First-principles data

When Cr2TaMoC4 in Pmm2 is calculated with MACE-MPA-0 (machine-learned potential), the bulk modulus K is 320 GPa. We ran PET-OMat-S (machine-learned potential) on Zr2V3Cr in R-3m and found that its bulk modulus K is 130 GPa. When Ca3Au2AgTl3 in P-62m is calculated with PET-OMAD-S (machine-learned potential), the bulk modulus K is 51 GPa. We ran PET-MAD-S 1.6 (machine-learned potential) on Ga5N3Se3 in Pmm2 and found that its bulk modulus K is 97 GPa.